1. stannite Ag2ZnSnS4: an optimally tuned hybrid (PBE-based, with a spin-orbit correction) theoretical excess of the least direct gap over the band gap, by the optimally tuned hybrid 0.00 eV
2. MgNi3B4O10 (P1): r2SCAN+U largest longitudinal piezoelectric stress coefficient 0.15 C/m², largest longitudinal piezoelectric strain coefficient 0.9 pC/N, largest piezoelectric shear coefficient 2.1 pC/N, hydrostatic piezoelectric coefficient 0.2 pC/N, largest transverse coefficient e31,f of a clamped film 0.18 C/m²
3. Fe2Ir (I4/mmm), (103) surface: DFT-r2SCAN work function 5.0 eV
4. Zn3SeS2 (No. 9): DFT-r2SCAN volume 21 Å³ per atom
5. Rb2S2 (11-22) (No. 189): r2SCAN+rVV10 (remark: may be polar) surface energy 0.4 J/m²
6. CdGe2I6 (No. 162): HSE06+D3 theoretical band gap 2.5 eV
7. Na2Pb(BO3)2 (No. 148): AMSET (on r2SCAN's bands) mobility of electrons in the photodiode 19.1 cm²/(V s), mobility of holes in the photodiode 1.0 cm²/(V s)
8. pyrite-type MgTe2, temperature: 300: Boltzmann equation in PET-MAD, on a structure that the potential relaxed and DFT didn't share of the lattice thermal conductivity that is tunnelling between modes at 300 K by the Boltzmann equation in a learned potential 2.00 %, share of the heat-carrying phonons' scattering that is by four-phonon collisions at 300 K by the Boltzmann equation in a learned potential 20.0 %, free path beyond which half of the heat is carried at 300 K by the Boltzmann equation in a learned potential 41.8 nm, lattice thermal conductivity along a at 300 K by the Boltzmann equation in a learned potential 4.76 W/(m K), lattice thermal conductivity along b at 300 K by the Boltzmann equation in a learned potential 4.76 W/(m K), lattice thermal conductivity along c at 300 K by the Boltzmann equation in a learned potential 4.76 W/(m K)
9. TiS2 (No. 62): DD-RSH-CAM theoretical band gap 0.6 eV [lab value: TiS2 (P-3m1): band gap 0.2 eV (approximate, degenerate semiconductor)]
10. CaCu2O2 (No. 141): DFT-HSE06 theoretical band gap 2.8 eV
11. Ba2Ga3Sn (10-13) (No. 156): DFT-r2SCAN surface energy 0.7 J/m²
12. KMgP (No. 129): DFT-r2SCAN volume 25 Å³ per atom
13. Gd3AlO (Pm-3m): r2SCAN+rVV10 net moment 0.0 μB per atom
14. Sc2Nb3Ge3 (Amm2): DFT-r2SCAN shear modulus 81 GPa, Young's modulus 204 GPa
15. BaY6Mg2O12 (No. 174): DFT-HSE06 theoretical least direct gap 4.78 eV
16. 1:2 ordered perovskite Ba3MgTa2O9: DFT-HSE06 (remark: without LO-TO splitting) top optical phonon 826 cm⁻¹